| Crystal | Case | Functional | Remark | Log10 of the diffusivity's Arrhenius prefactor in cm²/s (charge +1, 100 to 400 °C) |
|---|---|---|---|---|
| H_i in amorphous InGaZnO4 with a low mass density of 5.53 g/cm³ | 168-atom cell, configuration 8 | r2SCAN + transition-state theory | a learned potential made the glass; the activation energy is too high, to judge by measurements | -1.3 |